Computed values

At the r2SCAN+rVV10 level, C6H4Au2Cl6N2S2 [No. 15] shows a 5d orbital population per Au atom (occupied states) of 9.0, a DOS-weighted average of E − E_VBM over occupied Au 5d states of -4.22 eV, a 2p orbital population per C atom (occupied states) of 2.7, a DOS-weighted average of E − E_VBM over occupied C 2p states of -5.25 eV, a 2p orbital population per N atom (occupied states) of 3.5 and a DOS-weighted average of E − E_VBM over occupied N 2p states of -5.76 eV.
At the DFT (r2SCAN) level, CrInMnS4 [No. 74] shows a 3d orbital population per Mn atom (occupied states) of 5.3, a DOS-weighted average of E − E_VBM over occupied Mn 3d states of -2.58 eV, a 5s orbital population per In atom (occupied states) of 0.9, a DOS-weighted average of E − E_VBM over occupied In 5s states of -6.33 eV, a 5p orbital population per In atom (occupied states) of 1.6 and a 3d orbital population per Cr atom (occupied states) of 4.6.
At the DFT (r2SCAN) level, GaGeRu2 [No. 123] shows a 4s orbital population per Ge atom (occupied states) of 1.2, an occupied Ge 4s band center relative to the Fermi level of -9.80 eV, a 4p orbital population per Ge atom (occupied states) of 2.5 and an occupied Ge 4p band center relative to the Fermi level of -4.56 eV.
According to r2SCAN+rVV10, Sm(NO3)3·6H2O [No. 2] has a 2p orbital population per N atom (occupied states) of 1.8, a DOS-weighted average of E − E_VBM over occupied N 2p states of -7.61 eV, a 1s orbital population per H atom (occupied states) of 0.4, a DOS-weighted average of E − E_VBM over occupied H 1s states of -6.60 eV, a 5d orbital population per Sm atom (occupied states) of 1.1 and a DOS-weighted average of E − E_VBM over occupied Sm 5d states of -3.56 eV.